{"compound": "Al2NiSr", "space_group": "Cmcm, no. 63", "method": "MACE-MPA-0 (machine-learned potential)", "remark": "without LO-TO splitting", "maximum zone-center phonon frequency (no LO-TO splitting) [cm⁻¹]": 316}
{"compound": "Tl3NbO4", "space_group": "I-42m", "method": "PBEsol", "remark": "without LO-TO splitting", "maximum zone-center phonon frequency (no LO-TO splitting) [cm⁻¹]": 787}